V2C in P-3m1, (10-10) surface by DFT (r2SCAN) => E$_{surf}$ 3.54 J m-2
SrGa$_2$S$_4$(011) surface in Cccm by DFT (r2SCAN) => E$_{surf}$ 0.29 J m-2
SrY15Au16 in Fm-3m, (331) surface by DFT (r2SCAN) => E$_{surf}$ 1.10 J m-2
MgNi$_{27}$Si$_{26}$(210) surface in Pm$\bar{3}$m, spin-paired calculation by DFT (r2SCAN) => E$_{surf}$ 0.80 J m-2
Sr$_2$Mg$_{12}$Pt$_7$(11$\bar{2}$0) surface in P$\bar{6}$ by DFT (r2SCAN) => E$_{surf}$ 0.96 J m-2
SrInSnH(11$\bar{2}$2) surface in P3m1 by r2SCAN+rVV10 (remark: may be polar) => E$_{surf}$ 0.83 J m-2
Y$_3$PtAg$_2$(111) surface in P4/mmm by DFT (r2SCAN) (remark: perhaps lowered by a distortion) => E$_{surf}$ 1.10 J m-2
Hf$_6$CN$_2$(131) surface in C2/m by DFT (r2SCAN) => E$_{surf}$ 1.90 J m-2
hexagonal Sb$_2$Te(01$\bar{1}$2) surface by r2SCAN+rVV10 => E$_{surf}$ 0.46 J m-2
ordered Mg$_{0.1875}$Hg$_{0.0625}$Zn$_{0.75}$Te(116) surface in I$\bar{4}$m2 by DFT (r2SCAN) => E$_{surf}$ 0.47 J m-2
Dy2Au3Ga5 in Ibam, (101) surface by DFT (r2SCAN) => E$_{surf}$ 0.99 J m-2
Ag$_2$GaTe$_3$(110) surface in Cc by r2SCAN+rVV10 => E$_{surf}$ 0.39 J m-2